First-principles data

At the r2SCAN level, SrSn in Cmcm (remark: metallic, and in good metals electrons carry most of the heat) shows a Wiedemann–Franz electronic thermal conductivity at 300 K of 16 W/(m·K), a ratio of bulk to shear moduli (K/G) of 1.54, a longitudinal sound velocity v_L of 3.70 km s⁻¹, a transverse sound velocity of 2.19 km s⁻¹, a mean acoustic wave velocity of 2.42 km s⁻¹, a T_D of 221 K and a minimum lattice thermal conductivity κ_min of 0.42 W/(m·K).